At the HISS+SOC level, ZrMg2Ga (I4/mmm) (on the lattice of ZrIn2Ga) shows a mean density of states in a window of roughly ±0.2 eV centred on E$_F$ of 0.668 states/eV per atom and a ⟨v$_F$⟩ of 4.500 10⁵ m/s.
At the GGA-PBEsol level, Rh3Ru5 (P2/m) (at 6 GPa) shows a mean density of states in a window of roughly ±0.2 eV centred on E$_F$ of 0.944 states/eV per atom.